O on C's site next to interstitial H in 4H-SiC in P63mc (4H polytype, charge +1, C1 symmetry, local vibrational mode: the highest of 4, mainly a stretch of Si-H) was studied in r2SCAN (remark: the structure may be metastable in r2SCAN), where its mode kinetic energy fraction on the defect H equals 0.97 and its polar angle θ of the displacement relative to c (defect H) equals 80 deg.

The Li interstitial complexed with Li incorporated on the Ga sublattice (Li_i–Li_Ga) in wurtzite GaN in P6_3mc, No. 186 (charge -1, Cs symmetry, local vibrational mode: the highest of 9 found about its light atoms) was studied in HSE06 at r²SCAN's lattice (remark: further local modes may be missing), where its harmonic vibrational frequency equals 804 cm⁻¹.

the gas-phase dissociation HNEt2 → NEt2 + H (parent molecule: diethylamine) was studied in ωB97M-V//ωB97X-D3(BJ) (remark: not checked against measurements), where its BDE at 0 K equals 3.93 eV.

A C atom (bonded to 2 H, N and C) of intact adsorbed BuNH2 on (110) surface of molybdenum with a 2×1 superstructure of oxygen in threefold hollows at half-monolayer coverage (coverage 0.89 per nm²) was studied in r²SCAN+rVV10, where its smallest bonded C–H distance equals 1.09 Å, its maximum bond distance r_max(C–H) equals 1.10 Å, its d(C–N) equals 1.49 Å, its r(C-C) equals 1.51 Å and its perpendicular height above the outermost heavy atom of the adsorbate-free substrate equals 2.2 Å.

Within transition-state theory on ωB97M-V//r²SCAN+rVV10, the reaction O-H* + acetone → O-(acetone·H)* on model SiOCH: methylated a-SiO2, 2.8 Si-CH3 nm⁻², 1.4 OH nm⁻² (1.45 nm² cell, gas at 10 Pa) (remark: r2SCAN+rVV10 missed its lab check on sticking probabilities; one patch of a glass that a learned potential made; the product can fall back, so it assumes a further step that takes 1 s; the slab may have a lower form) is found to have a log10 of the net rate per site in s⁻¹ at 150 °C, ignoring competing reactions of -14.4, a log10 of the net rate per site in s⁻¹ at 250 °C, ignoring competing reactions of -11.8, a log10 of the net rate per site in s⁻¹ at 350 °C, ignoring competing reactions of -11.5 and a log10 of the net rate per site in s⁻¹ at 450 °C, ignoring competing reactions of -11.8.

Within ωB97M-V//PBE0-D3(BJ), the gas-phase reaction Al(iPr-amd)(CH3)2 → Al(CH3CH(CH3)NC(CH3)NCHCH3)(CH3)2 + CH3 (iPr-amd: N,N'-diisopropylacetamidinate) (remark: not checked against measurements) is found to have a ΔH_rxn at 298 K of 325.1 kJ mol⁻¹.

the gas-phase reaction Mo(NEtMe)6 + NH3 → Mo(NH2)(NEtMe)5 + HNEtMe was studied in PBE0-D3(BJ), where its modulus of the imaginary harmonic frequency of the transition structure equals 1074 cm⁻¹, its interatomic distance between nitrogen and hydrogen in the transition state, for the bond that breaks equals 1.194 Å, its interatomic distance between molybdenum and nitrogen in the transition state, for the bond that breaks equals 2.406 Å, its internuclear distance of the partially formed N-H bond in the activated complex equals 1.345 Å and its internuclear distance of the partially formed Mo-N bond in the activated complex equals 2.250 Å.

Within scalar-relativistic r²SCAN, a free pair of neutral hydrogen and rhenium atoms (lowest electronic state found, relative to the separate atoms) (remark: not checked against measurements) is found to have a two-body interaction energy at 0.3 Å separation of 504.0 eV, a two-body interaction energy at 0.35 Å separation of 346.7 eV and a two-body interaction energy at 0.4 Å separation of 246.3 eV.

N on O's site in hexagonal La2O3 in P-3m1 (in its lowest form at each charge) was studied in HSE06 (remark: its two charges lie on unlike sites or axes; not checked against measurements), where its trap level E_t − E_v (-1/0) equals 2.32 eV, its dε(0/-1)/dP, referenced to the VBM equals 0 meV/GPa and its pressure derivative of the (0/-1) level depth below the conduction-band minimum equals 5 meV/GPa.

Within a mean-field microkinetic model on r²SCAN+rVV10//rev-vdW-DF2 (worse than guessing on published processes), the PtF6/SiHCl3/H2 thermal ALD process for PtSi on Si-terminated PtSi(011) (b < a < c) (doses: 10 Pa for 2 s then 100 Pa for 10 s then 100 Pa for 10 s, with 5 s purges) (remark: this model missed its lab check; saturation is unsure, as dense layers rebuild the surface; no growth of PtSi; that may be false, as this functional puts deposition too far uphill; not yet steady) is found to have a net areal density of Pt atoms added per cycle at 100 °C of 0.013 atoms/nm², a net areal density of Si atoms added per cycle at 100 °C of 0.00 atoms/nm², a net areal density of Pt atoms added per cycle at 400 °C of 0.12 atoms/nm² and a net areal density of Si atoms added per cycle at 400 °C of 0.00 atoms/nm².

F interstitial in amorphous In-Ga-Zn-O (In:Ga:Zn = 3:1:1) (at a site where it rests at charge -1 as a fluoride ion, with F bonded to In at 2.20 Å, In at 2.23 Å, Zn at 2.25 Å, Fermi level at the conduction band minimum, against ½F2) was studied in HSE06 (remark: a learned potential made the glass; not checked against measurements; one site in one model), where its formation energy at charge -1 equals -2.59 eV.

Within HISS, self-trapped holes (a peroxide at charge +2) in amorphous InGaZnO4 of low density (5.53 g/cm³) (on atoms within a few Å of an O site at the top of the valence band, originally bonded to Ga at 1.84 Å, Zn at 1.87 Å, Zn at 1.91 Å) (remark: a learned potential made the glass; not checked against measurements, and a related check on crystals missed; a single hole may be bound too weakly; one site in one model) is found to have a trap depth E_c − E_t (+1/+2) of 2.02 eV, a trap depth E_c − E_t (0/+1) of 2.44 eV, a trap level E_t − E_v (+1/+2) of 1.54 eV and a trap level E_t − E_v (0/+1) of 1.12 eV.

*AlHCl → *AlCl + *H over Cu(111) was studied in harmonic transition-state theory on rev-vdW-DF2 (remark: this method missed its lab check on barriers), where its log10(k_1/s⁻¹), forward step, T = 200 °C equals 12.8, its log10(k_1/s⁻¹), forward step, T = 300 °C equals 12.8, its log10(k_1/s⁻¹), forward step, T = 400 °C equals 12.9 and its log10 of the backward rate constant in site⁻¹ s⁻¹ at 300 °C and unit coverages equals 10.7.

Within rev-vdW-DF2, the surface step CH2CHCHCH2O* + O* → CH2CHCHCHO* + OH* on the (0001) face of ruthenium (remark: this method missed its lab check) is found to have an activation energy relative to the separately adsorbed reactants of 1.63 eV.

gaseous TeCl(OiPr) (name: chloro(isopropoxo)tellurium) was studied in ωB97M-V//ωB97X-D3(BJ) (remark: not checked against measurements; the ion is at best metastable), where its IE_ad equals 8.14 eV.

Within ωB97M-V//ωB97X-D3(BJ), the gas-phase dissociation WCl5(PMe3)⁺ → WCl5 + PMe3⁺ (remark: not checked against measurements; far from the other functionals) is found to have a ΔE_diss(0 K) of 1.35 eV.

the aqueous HCl etch reaction that breaks the Ga-O bond of [Ga(OH)3-OSi(OH)3]⁻ (Ga-silicate model cluster) (3 further explicit waters, etchant at 1 mol/L, its parts already together, a path on which the metal first binds the new group) was studied in ωB97M-V/C-PCM//B3LYP-D4 (remark: this method missed its lab check; the vibrations don't confirm a saddle; includes the metal's uptake of water; the metal may hold too few waters; forms with a further bridge, which can be much lower, were left out), where its first transition-state free energy referenced to the reactants at infinite separation (gallium–chlorine bond formation, 25 °C) equals -33.6 kJ mol⁻¹.

Within PBEsol, NiAl in Pm-3m, No. 221 (under a constant hydrostatic pressure of 8 GPa, in tension along [111], other stresses relaxed, stress and strain counted from the hydrostatic state) is found to have a true tensile stress at 1% strain of 3.32 GPa, a true tensile stress at 2.5% strain of 7.76 GPa, a true tensile stress at 5% strain of 14.0 GPa, a true tensile stress at 7.5% strain of 18.8 GPa, a true tensile stress at 10% strain of 22.4 GPa and a true tensile stress at 12.5% strain of 24.8 GPa.

Ba on Hf's site in monoclinic HfO2 in P21/c (net spin 1 μB at charge -1 and 0 μB at charge -2) was studied in HSE06 (remark: one charge is never the lowest (negative U); such values missed their lab check), where its E(q = -1, R_eq of q = -2) − E(q = -1, R_eq of q = -1) equals 1.19 eV, its electron–phonon coupling strength (Huang–Rhys factor) in charge state -1, from the geometry of charge state -2 equals 48, its accepting-mode phonon energy ħΩ for charge state -1, along the -1/-2 configuration coordinate equals 21 meV, its E(q = -2, R_eq of q = -1) − E(q = -2, R_eq of q = -2) equals 1.62 eV, its electron–phonon coupling strength (Huang–Rhys factor) in charge state -2, from the geometry of charge state -1 equals 64 and its accepting-mode phonon energy ħΩ for charge state -2, along the -1/-2 configuration coordinate equals 22 meV.

Within HSE06, interstitial H near the interface of nitrided SiO2 on 4H-SiC(11-20) (3.8 Å into the 4H-SiC from interface 2, bonded to 1 C + 1 Si at charge +1, bonded to 3 Si at charge -1) (remark: one site in one model; this method missed its lab check) is found to have an effective electron correlation energy, U_eff, of the defect in charge state 0 of -1.28 eV.

the H interstitial near the interfaces of a HfO2/SiO2/Si(110) gate stack (2.7 Å into the amorphous SiO2 from interface 3, the second interface of SiO2 with HfO2, bonded to 1 O at charge +1, bonded to 1 Hf at charge -1) was studied in HISS (remark: one site in one model; its depth differs with its charge; the same calculation in HSE06 missed its lab check), where its E_t − E_v (+1/-1), Si equals 1.25 eV.

F on O's site in α-quartz GeO2 in P3121 (in its lowest form at each charge) was studied in r2SCAN (remark: not checked against measurements), where its relaxation volume of the defect with charge +1, electron chemical potential at the VBM equals -1.3 Å³, its relaxation volume ΔV_rel of the +1 charge state, Fermi energy at the conduction band edge equals 5.3 Å³, its dE_f/dε_∥ ((001) biaxial strain, tension positive, charge state +1, E_F = E_VBM) equals 18 meV/%, its strain sensitivity of the defect formation energy under [100] uniaxial tensile stress, signed minimum over orientations (q = +1, Fermi level at VBM) equals -4 meV/% and its strain coefficient of the formation energy (tension positive) for uniaxial loading along [100] with free lateral relaxation, most positive over orientations, charge +1, Fermi level at E_V equals 14 meV/%.

An O atom (bonded to 2 In, 1 Ga and 1 Zn; 3.92 Å from the defect) at interstitial H (charge -1; as a hydroxyl; nearest metals Zn at 2.3 Å, In at 2.5 Å, Zn at 2.5 Å, In at 2.6 Å and Ga at 2.7 Å) in amorphous In-Ga-Zn oxide (In:Ga:Zn = 2:1:2) was studied in LAK on r²SCAN geometries (remark: such values missed their lab check; a learned potential made the glass; it may ionize in a larger cell; metals trap two of the electrons, and in HSE06 such forms are almost never as stable as charge +1; includes a lasting rearrangement of the glass), where its ¹⁷O quadrupole coupling constant (C_Q) equals -1.55 MHz.

aqueous [Fe(C2H3N)(H2O)5]³⁺ (octahedral, sextet, ligand bound by 1 N; ligand, in any protonation state: acetonitrile) was studied in B3LYP-D4/C-PCM with no outer waters, where its Fe–N bond distance to the ligand equals 2.053 Å, its d_min(Fe–OH2) equals 2.034 Å and its longest Fe–water bond distance equals 2.042 Å.